{"formula": "orthorhombic Re2Ni2Os", "sg": "Ama2, No. 40", "xc": "DFT (r2SCAN)", "density [g/cm³]": 17.58, "energy above competing phases [meV/atom]": 51, "cohesive energy [eV/atom]": 6.53, "states at Fermi level [per eV per atom]": 0.74}
{"formula": "Na2LaBiO4", "sg": "P2/c", "xc": "DFT (r2SCAN)", "density [g/cm³]": 6.14, "energy above competing phases [meV/atom]": 57, "cohesive energy [eV/atom]": 4.62}
{"formula": "orthorhombic PdSn2", "sg": "Cmce, No. 64", "xc": "DFT (r2SCAN)", "density [g/cm³]": 8.71, "energy above competing phases [meV/atom]": 7, "cohesive energy [eV/atom]": 3.87, "states at Fermi level [per eV per atom]": 0.34}
{"formula": "CsCrBr2Cl", "sg": "P4/mbm", "xc": "r²SCAN+U+rVV10", "density [g/cm³]": 4.34, "energy above competing phases [meV/atom]": 19}